DFT results

In2Ga2AlP5 (space group Imm2) was studied in hybrid DFT (HSE06), where its calculated E_g equals 2.26 eV.